{"formula": "ordered Hf0.5Zr0.5O2", "sg": "Pc", "case": "Ga on the Hf site paired with Y on the Hf site (GaHf–YHf), polar orthorhombic phase, alternating Hf/Zr (001) layers, charge state -1, S = 1/2, approximately C1 symmetry", "xc": "PBEsol on HSE06 geometries", "remark": "a lower, rearranged state exists", "sum of Ga atomic spin populations [electrons]": -0.01, "sum of Hf atomic spin populations [electrons]": 0.00, "sum of O atomic spin populations [electrons]": 1.02, "sum of Y atomic spin populations [electrons]": 0.00, "sum of Zr atomic spin populations [electrons]": -0.01}
{"formula": "wurtzite GaN", "sg": "P63mc", "case": "Mn on the Ga site paired with a vacancy on the N sublattice (MnGa–VN), charge state +3, S = 2, approximately Cs symmetry", "xc": "r2SCAN on HSE06 geometries", "sum of Ga atomic spin populations [electrons]": 0.12, "sum of Mn atomic spin populations [electrons]": 3.78, "sum of N atomic spin populations [electrons]": 0.10}